Simulation summary

the reaction of [Si(C2O4)(OH)3]⁻ with C2H2O4 in water to give [Si(C2O4)2(OH)(H2O)]⁻ and H2O (ligand, in any protonation state: oxalate) was studied in DLPNO-CCSD(T)/CBS//B3LYP-D4 plus ωB97M-V/SMD solvation with no outer waters (remark: not checked against measurements, and ωB97M-V/SMD's mean absolute error on binding constants is 8.1 log units), where its decimal logarithm of the equilibrium constant K at 25 °C equals 3.3.
Within optB88-vdW//rev-vdW-DF2, CH2NCH adsorbed at the Ru/Si-terminated (110) face of CsCl-type RuSi (remark: the same calculation in rev-vdW-DF2 missed its lab check) is found to have a ΔE_f (vs. CH4(g), NH3(g), H2(g)) of 3.04 eV.
Antimony at a substitutional site adjacent to nitrogen at an interstitial site in diamond cubic Si (net spin 0 μB at charge +2 and 1 μB at charge +1) was studied in r²SCAN (remark: one charge would lose its carrier to a band), where its total mass-weighted distortion ΔQ (+2/+1) equals 1.70 amu^½ Å and its maximum atomic displacement between charge states +2 and +1 equals 0.28 Å.
A Zn atom (with a share of the trapped electrons; neighbours O at 1.96, 2.00 and 2.08 Å; nearest metal Zn at 2.58 Å; 5.12 Å from the defect) at interstitial H (charge -1; as a hydroxyl; nearest metals Zn at 2.5 Å, In at 2.5 Å, Zn at 2.6 Å, Zn at 2.6 Å and In at 2.7 Å) in amorphous oxide with a metal composition of In:Ga:Zn = 1:1:4 was studied in r²SCAN ΔSCF (remark: not checked against measurements; a learned potential made the glass; it may ionize in a larger cell; metals trap two of the electrons, and in HSE06 such forms are almost never as stable as charge +1; includes a lasting rearrangement of the glass; without the cell's charged background, about 0.2 eV higher per unit of positive charge), where its Zn 2p core-level binding energy shift relative to the Zn average in the defect-free film equals -0.21 eV.